Computed values

Calculations on Ru3Al2Si (Cmmm) with optB86b-vdW (remark: doubtful: it includes the strain energy of another functional's geometry) yield a ΔHf of -0.7 eV atom⁻¹. With rev-vdW-DF2, we obtain for Mo3SnSe2Te6 (P3m1, no. 156) a ΔHf of -0.2 eV atom⁻¹. With PBEsol, we obtain for Sn3In3Au4 (P3m1, no. 156) a ΔHf of -0.2 eV atom⁻¹. With SevenNet-l3i5 (machine-learned potential), we obtain for FeGe2 (I4/mcm, no. 140) a ΔHf of -0.1 eV atom⁻¹. With PET-OMat-S (machine-learned potential), we obtain for Pd2CoTi3Ge3 (Amm2, no. 38) a ΔHf of -0.6 eV atom⁻¹. Calculations on GaNbZrC (P-6m2, no. 187) (P-6m2 ordering, 0% unlike pairs) with HSE06 (remark: doubtful: it includes the strain energy of another functional's geometry) yield a ΔHf of -0.8 eV atom⁻¹. Calculations on Cu2Pt3Co2 (R3m, no. 160) with r2SCAN (remark: doubtful: it includes the strain energy of another functional's geometry) yield a ΔHf of 0.0 eV atom⁻¹. Calculations on Au2AgCsSe2 (C2/m, no. 12) (C2/m ordering, 33% unlike pairs) with SevenNet-l3i5 (machine-learned potential) yield a ΔHf of -0.5 eV atom⁻¹. With SCAN+rVV10, we obtain for Pb3Cd2O8 (C2/m, no. 12) (remark: doubtful: it includes the strain energy of another functional's geometry) a ΔHf of -1.0 eV atom⁻¹. With r2SCAN, we obtain for NaSrHfNbO6 (P42/mmc) a ΔHf of -3.2 eV atom⁻¹. Calculations on Ni4PtPd2Fe (P2/m, no. 10) with BEEF-vdW (remark: doubtful: it includes the strain energy of another functional's geometry) yield a ΔHf of 0.0 eV atom⁻¹. Calculations on Nb3Cr (C2/m) with r2SCAN yield a ΔHf of 0.1 eV atom⁻¹. Calculations on PbZrBaO5 (C2/c, no. 15) with PBEsol yield a ΔHf of -2.4 eV atom⁻¹. Calculations on Cr5Mo3 (P4/mmm, no. 123) with r2SCAN yield a ΔHf of 0.3 eV atom⁻¹. Calculations on SnCdCu4S6 (P2/m, no. 10) with r2SCAN (remark: doubtful: it includes the strain energy of another functional's geometry) yield a ΔHf of -0.3 eV atom⁻¹. Calculations on PdCu4 (Immm) with r2SCAN yield a ΔHf of -0.1 eV atom⁻¹. With HSE06, we obtain for Al3InN3Sb (Cm, no. 8) a ΔHf of -0.6 eV atom⁻¹. With mBEEF, we obtain for CAl4I6O (R3m, no. 160) (remark: doubtful: it includes the strain energy of another functional's geometry) a ΔHf of -0.5 eV atom⁻¹. Calculations on Ti2WS6 (P-6m2, no. 187) with BEEF-vdW yield a ΔHf of -1.1 eV atom⁻¹. Calculations on MnCr2GeSe6 (R3) with PBEsol yield a ΔHf of -0.4 eV atom⁻¹. Calculations on Y5N (R-3m, no. 166) with HSE06 yield a ΔHf of -0.5 eV atom⁻¹. With HSE06, we obtain for Ga2InSe4 (P-42m, no. 111) (remark: doubtful: it includes the strain energy of another functional's geometry) a ΔHf of -0.5 eV atom⁻¹. Calculations on Pd12AuSn3 (P4/mmm) with vdW-DF-cx (remark: doubtful: it includes the strain energy of another functional's geometry) yield a ΔHf of -0.4 eV atom⁻¹. With PET-OMat-S (machine-learned potential), we obtain for Co2NiHf3 (P-3m1, no. 164) a ΔHf of -0.4 eV atom⁻¹. With RPA@r2SCAN, we obtain for TaMn2P2 (I4/mmm) (remark: doubtful: it includes the strain energy of another functional's geometry) a ΔHf of -0.4 eV atom⁻¹. With TM, we obtain for Mn6BGe2 (P-62m, no. 189) (remark: doubtful: it includes the strain energy of another functional's geometry) a ΔHf of -0.2 eV atom⁻¹. Calculations on Mo15Nb (Pm-3m, no. 221) with HSE06 yield a ΔHf of 0.0 eV atom⁻¹. With PBEsol, we obtain for U2RhCd8 (P4/mmm) a ΔHf of 0.2 eV atom⁻¹. Calculations on TaMoTiC3 (C2/m, no. 12) with RPA@r2SCAN yield a ΔHf of -0.6 eV atom⁻¹. Calculations on SnIn2Zr5 (I4/mmm, no. 139) with PBEsol yield a ΔHf of -0.4 eV atom⁻¹. With rSCAN, we obtain for PdNi3Co4 (P-6m2, no. 187) (remark: doubtful: it includes the strain energy of another functional's geometry) a ΔHf of 0.0 eV atom⁻¹. With PBEsol, we obtain for SnZnAg2STe3 (Cm, no. 8) a ΔHf of -0.2 eV atom⁻¹.